Computed values

At the r²SCAN+rVV10 level, the etch step (*O)2Si(CH3)2 + HF(g) + NH3(g) → (*O)2SiF(CH3) + CH4(g) + NH3(g) (HF replacing CH3, with NH3 as the proton's relay) on SiO₂ (amorphous, Si-CH₃ coverage 4.1 nm⁻²) (site: Si, initial bonds: O 1.64 Å, O 1.65 Å, C 1.84 Å, C 1.85 Å, bond broken: 1.84 Å, cell area: 1.45 nm²) (remark: may include the release of crowding strain; one patch of a glass that a learned potential made; one site of one small amorphous model) shows a calculated electronic gap of the thin product slab (surface states included, no gas-phase products present) of 6.40 eV. At the HSE06-D3(BJ)//r²SCAN+rVV10 level, the etch step (*Si)2(*SiH)CH + F2(g) → (*Si)2CHF + *SiHF (F2 breaking the C-Si dimer bond; C in place of the reacting Si atom) on Si(100)-(2×1), with one H on each dimer atom (1.18 nm² cell) (remark: its k-points omit Γ, so the gap may be too wide) shows a calculated HOMO–LUMO gap of the thin slab before the step, including surface states of 2.08 eV, an E_HOMO − E_vac of the slab before reaction of -5.45 eV and a vacuum-referenced lowest unoccupied eigenvalue of the slab prior to the step of -3.37 eV. At the HSE06-D3(BJ)//r²SCAN+rVV10 level, the reaction MeOH → OMe* + H* (dissociative adsorption) on bare β-Si3N4(0001) (cell area 1.50 nm²) shows a calculated HOMO–LUMO gap of the thin slab before reaction (including surface states) of 3.77 eV, an E_HOMO − E_vac of the slab before the reaction step of -6.76 eV, a lowest unoccupied eigenvalue of the slab prior to the step (E_vac = 0) of -2.99 eV and a calculated E_LUMO − E_HOMO of the thin slab with the products on the surface (surface states counted) of 3.32 eV.